DFT results

1. ScAuSnS4 (Imma): GGA-PBEsol θD from the mean sound velocity 249.9 K